Computed values

Formula  Symmetry  System  Functional  Remark  Result
rhombohedral ZrHf3C2N2  R3m  substitutional boron impurity at the carbon site (B_C) (next to 3 Hf and 3 Zr), 1 in 8  DFT-r2SCAN  -  energy of substitution 1.03 eV
rock-salt hafnium carbide  Fm-3m  substitutional rhenium impurity at the hafnium site (Re_Hf), 1 in 16  vdW-DF-C09  -  average DOS within approximately ±0.4 eV of the Fermi level 0.270 states/eV per atom
orthorhombic SnRh6Mg5  Cmmm  -  DFT-r2SCAN  -  ΔE_f -0.57 eV/atom
tetragonal PdCs2I2Cl4  I4/mmm  substitutional potassium impurity at the cesium site (K_Cs), 1 in 8  DFT-HSE06  doubtful: it includes the strain energy of another functional's geometry  energy of substitution 0.40 eV